defective α-AlF3(01-12) surface with one AlF3 added as an ad-unit, reaction AlI2* + F* → AlFI2(g) at the added Al atom (originally bonded to 5 F), 1.92 nm^2 surface supercell by HSE06-D3(BJ)//r²SCAN+rVV10 (remark: not checked against measurements; a state may be metastable) => E_des of the etch product 2.86 eV
F-terminated α-Al2O3(0001) (15.3 F/nm²), reaction Al(CH3COO)* + 2 F* → Al vacancy + AlF2(CH3COO)(g) at a top Al atom (originally bonded to 3 O and 3 F), 1.37 nm^2 surface supercell by RPBE//r²SCAN+rVV10 (remark: not checked against measurements) => E_des of the etch product 0.96 eV
amorphous form of ZrF4, reaction Zr(CH3)* + 3 F* → Zr vacancy + ZrF3(CH3)(g) at a top Zr atom (originally bonded to 6 F), 1.39 nm^2 surface supercell by rev-vdW-DF2//r²SCAN+rVV10 (remark: not checked against measurements; one site of one small amorphous model) => E_des of the etch product 2.28 eV
chlorinated monoclinic HfO2(-111), with 9.2 Cl per nm², reaction Hf(NH3)* + 4 Cl* → Hf vacancy + HfCl4(NH3)(g) at a top Hf atom (originally bonded to 4 O and 3 Cl), 1.31 nm² cell by ωB97M-V//r²SCAN+rVV10 (remark: not checked against measurements; includes the strain of a crowded layer; may include a rearrangement of the surface) => E_des of the etch product 2.09 eV